Q: What does r2SCAN+rVV10 give for a shorted capacitor of wurtzite AlN (0001) between HfN(110) electrodes (8 cation planes thick, rock-salt HfN strained to fit the film, abrupt single-domain model, planes counted from the interface that the polarization points away from) (remark: not checked against measurements)?
A: The density of states at the Fermi level in cation plane 1 is 0.0034 per eV per cation, the density of states at the Fermi level in cation plane 2 is 0.00023 per eV per cation, the density of states at the Fermi level in cation plane 3 is 2.6e-05 per eV per cation, the density of states at the Fermi level in cation plane 4 is 3.9e-06 per eV per cation, the density of states at the Fermi level in cation plane 5 is 1.6e-05 per eV per cation and the density of states at the Fermi level in cation plane 6 is 0.00017 per eV per cation.